DFT results

Compound	Method	Remark	Valence offset (film less substrate) [eV]	Conduction offset (film less substrate) [eV]
CdP2(100) on top of Cu2ZnSnS4(001), coincidence cell 3	r2SCAN+rVV10 with HSE06 band edges	-	0.255	1.04
cubic LaAlO3(100) on top of hexagonal GaN(11-20)	r2SCAN+rVV10 with HSE06 band edges	-	-1.98	-0.316
LiI(100) on top of Si(100), coincidence cell 3	r2SCAN+rVV10 with HSE06 band edges	-	-2.25	1.60
Xe(110) on top of BeO2H2(001), coincidence cell 2	r2SCAN+rVV10 with HSE06 band edges	-	0.568	-0.0655
F-43m BN(110) on P21 HfZrO4(102) [ferroelectric hafnia (210)], fit 3	r2SCAN+rVV10 with HSE06 band edges	-	1.96	2.03
CaF2(110) on top of Sr2B2O5(001)	r2SCAN+rVV10 with HSE06 band edges	-	-2.78	0.549
Ca3GeO(011) on top of MoSe2(0001), coincidence cell 2	r2SCAN+rVV10 with HSE06 band edges	-	1.11	0.315
KZnF3(100) on top of MoSe2(0001)	r2SCAN+rVV10 with HSE06 band edges	-	-2.53	2.45
hexagonal BN(0001) on top of Tm2O2S(0001)	r2SCAN+rVV10 with HSE06 band edges	4f levels left out	-0.846	0.539
P63mc ZnO(10-10) on P3221 SiO2(10-10)	r2SCAN+rVV10 with HSE06 band edges	-	1.45	-3.89
In6WO12(0001) on top of hexagonal MoTe2(0001)	r2SCAN+rVV10 with HSE06 band edges	-	-2.53	-0.0180
InGaN2(100) [wurtzite (11-20)] on top of ZrSe3(001)	r2SCAN+rVV10 with HSE06 band edges	-	0.558	1.21
SiO2(100) (P41212) on top of RbSmO2(10-14)	r2SCAN+rVV10 with HSE06 band edges	4f levels left out	-1.91	0.760
Pnnm PtO2(100) on R-3m YOF(0001)	r2SCAN+rVV10 with HSE06 band edges	-	0.838	-3.71
Si2CN4(100) on top of NdPdBi(110)	r2SCAN+rVV10 with HSE06 band edges	4f levels left out	-2.76	2.79
YF3(111) on top of InSb(110)	r2SCAN+rVV10 with HSE06 band edges	-	-6.37	3.85